r2SCAN gives Fe5Ga7Sc in Imm2, #44 a saturation magnetic polarisation Js of 0.71 T and a spin polarization at the Fermi level of -20 %.
r2SCAN gives Cr3Hf2Si in P6_3/mmc, #194 a plasma frequency ωp of 2.10 eV, an RMS Fermi velocity of 1.76 ×10⁵ m/s, an electrical resistivity times electron MFP of 21.7 ×10⁻¹⁶ Ω m², a ħω_p,min of 2.08 eV, a plasma frequency along the direction where it is highest of 2.14 eV and a product of resistivity and electron mean free path along the most favourable axis of 20.2 ×10⁻¹⁶ Ω m².
r2SCAN gives HfPd4Sc5 in P4/mmm, #123 a bare Drude plasma energy of 4.62 eV, a minimum unscreened plasma energy over polarizations of 2.54 eV, a lowest volume plasmon energy Ep of 11.47 eV, a localized surface plasmon resonance quality factor −ε1/ε2 at 633 nm of 0.89, a solar absorptivity of the opaque material of 37 % and a luminous transmittance T_lum for a 10 nm thin film of 48 %.
r2SCAN predicts that TaFeRhAl in F-43m has a Fermi-level DOS including spin-orbit effects of 0.33 per eV per atom and an E_coh (SOC) of 5.80 eV per atom.
r2SCAN shifted to the HSE06 gap gives Ge3HfO9Rb2 in P6_3/m, #176 an index of refraction at 589 nm for light polarized perpendicular to the c-axis of 1.70 and a RI at 589 nm (along c) of 1.74.
r2SCAN gives GaNiTi in P-6m2, #187 an average interband ε₂ between 800 and 2500 nm of 26.
r2SCAN predicts that CuLa2Rh4Sb3 in P-4m2, #115 has an interband contribution to ε2 at 3 eV of 11 and an interband contribution to ε2 at 5 eV of 7.3.
r2SCAN predicts that CuAu2F8 in P21/c has an E above hull of 0.0 meV per atom, a cohesive energy of the solid of 2.98 eV per atom, a D_calc of 6.69 g/cm^3 and a spin-orbit-corrected formation energy per atom of -1.390 eV per atom.
r2SCAN predicts that AuNa2O2Rb in Pnnm, #58 has a me* of 0.80 m_e.
r2SCAN+U gives BiMn2O8Pt in Cmmm, #65 a calculated bandgap of 0.00 eV.
r2SCAN predicts that RhS6Ti3 in R-3, #148 has a Vzz(Rh) of 1.79 ×10²¹ V/m², an electric field gradient asymmetry η at the rhodium nucleus of 0.00, a Vzz(S) of 6.13 ×10²¹ V/m², an electric field gradient asymmetry η at the sulfur nucleus of 0.24, an absolute value of the nuclear quadrupole coupling constant of sulfur of 10.3 MHz and a highest S NQR frequency of 5.20 MHz.
r2SCAN gives Gd2RuAl3 in P63/mmc an optical reflectivity R at 450 nm of 50 %, an optical reflectivity R at 550 nm of 55 %, an optical reflectivity R at 633 nm of 54 % and an optical reflectivity R at 650 nm of 54 %.
r2SCAN gives TbMn2Si2 in I4/mmm a formation enthalpy of -0.64 eV per atom.
r2SCAN predicts that Ba4Si3Zn in Pmm2, #25 has a bulk modulus K of 28 GPa.
r2SCAN gives In2Pd5Sb in I4/mmm, #139 a DOS at EF of 0.42 per eV per atom.
r2SCAN gives CCr2HfP in Cmcm, #63 a total spin magnetization with SOC of 0.69 μB per formula unit.